| crystal | space group | functional | result |
|---|---|---|---|
| orthorhombic C1 Ce1 P1 Ru2 | Cmcm | r2SCAN | DOS(E_F) 0.42 per eV per atom |
| rhombohedral barium silver bismuth oxide (Ba3AgBiO6) | R-3c | r²SCAN shifted to the HSE06 gap | n_o(589 nm) 2.08; real part of the refractive index for E ∥ c at 589 nm 2.14 |
| monoclinic lanthanum manganese oxide (La2MnO5) | P21/c | r²SCAN+U | 5d orbital population per La atom (occupied states) 1.1; La 5d-band center vs. VBM (occupied states) -2.23 eV; 4f orbital population per La atom (occupied states) 0.2; La 4f-band center vs. VBM (occupied states) -1.38 eV; 3d orbital population per Mn atom (occupied states) 4.8; Mn 3d-band center vs. VBM (occupied states) -3.78 eV |
| monoclinic La4MgCo intermetallic | C2/c | r2SCAN | calculated band-gap energy 0.00 eV |
| tetragonal Ge1 H1 La1 Mg1 | P4/nmm | r2SCAN | La 5d PDOS at E_F (states/eV/La atom) 0.041; La 4f PDOS at E_F (states/eV/La atom) 0.011; Ge 4s PDOS at E_F (states/eV/Ge atom) 0.001; Ge 4p PDOS at E_F (states/eV/Ge atom) 0.036; H 1s PDOS at E_F (states/eV/H atom) 0.008 |
| triclinic C8H22Al2F2N2O8P2 | P-1 | r²SCAN+rVV10 | K_0 20 GPa |
| triclinic Hf15 O32 Si1 | P1 | r2SCAN | energy offset between the first and second valence bands 0.07 eV |
| orthorhombic europium aluminum fluoride (EuAlF5) | Immm | r2SCAN | magnitude of the Al quadrupole coupling constant 8.43 MHz; highest zero-field quadrupole resonance frequency of the Al nuclei 2.26 MHz |
| Sc6PdSn2 | P-62m | r2SCAN | reflectivity (450 nm) 42 %; reflectivity (550 nm) 43 %; reflectivity (633 nm) 38 %; reflectivity (650 nm) 40 % |
| tetragonal titanium platinum oxide (Ti3PtO) | I4/mcm | r2SCAN | mean atomic volume 13.6 Å3/atom |
| orthorhombic BaMg4Al intermetallic | Pmma | r2SCAN | C_abs/V of a small sphere in water (400–700 nm) 12 μm²/μm³; C_abs/V of a small sphere in water (700–1350 nm) 3.4 μm²/μm³ |
| monoclinic bismuth iron hafnium oxide (Bi2FeHfO6) | P21/c | HSE06 | calculated band-gap energy 2.95 eV |
| trigonal yttrium actinium neptunium oxide (YAcNpO6) | P-31c | r²SCAN+U | mean atomic volume 16.6 Å3/atom |
| orthorhombic Pd1 Se1 Te1 | Pmn21 | r2SCAN | C_abs/V of a small sphere in water (400–700 nm) 25 μm²/μm³; C_abs/V of a small sphere in water (700–1350 nm) 7.1 μm²/μm³ |
| rhombohedral Ca1 Co1 O8 Se2 | R-3 | r²SCAN+U | modulus of rigidity 30.0 GPa; E 78.3 GPa; lateral contraction ratio ν 0.30; theoretical density 4.37 g/cm³; bulk modulus under hydrostatic loading 65.0 GPa; universal elastic anisotropy (A_U) 0.54 |
| monoclinic B2 O9 S2 | C2 | HSE06 | calculated band-gap energy 9.10 eV |
| Fe2MnGa | I4/mmm | r2SCAN | average Fe Bader charge -0.05 e; average Mn Bader charge 0.34 e; average Ga Bader charge -0.25 e |
| monoclinic LaIrIn intermetallic | C2/m | r2SCAN | DOS(E_F) 0.42 per eV per atom |
| Ba2Ca2P2S | I4/mmm | r²SCAN+rVV10 | calculated band-gap energy 0.75 eV |
| monoclinic rubidium plutonium titanium sulfide (Rb2Pu2TiS6) | C2/m | r²SCAN+rVV10 | calculated band-gap energy 0.07 eV |
| chalcopyrite CuAlSe2 | I-42d | r2SCAN | 3d orbital population per Cu atom (occupied states) 9.8; Cu 3d-band center vs. VBM (occupied states) -1.58 eV; 3p orbital population per Al atom (occupied states) 1.6; 4p orbital population per Se atom (occupied states) 4.7; Se 4p-band center vs. VBM (occupied states) -3.86 eV |
| triclinic K2 Mg1 O10 Si4 | P-1 | r²SCAN + SOC | valence-band spin splitting 0.00 meV; α (VB spin splitting) 0.00 eV Å; spin splitting Δ_CB 0.00 meV; conduction-band spin-splitting coefficient α 0.00 eV Å |
| tetragonal V7Os intermetallic | I4/mmm | r2SCAN | ω_p 5.05 eV; rms Fermi velocity ⟨v_F²⟩^(1/2) 3.54 ×10⁵ m/s; ρ_0 × λ 7.18 ×10⁻¹⁶ Ω m²; smallest intraband plasma frequency 3.74 eV; largest principal value of ω_p 5.59 eV; ρλ product along the best axis 5.85 ×10⁻¹⁶ Ω m² |
| monoclinic C12H8Br2O2S | C2/c | r²SCAN+rVV10 | E_form -0.09 eV/atom |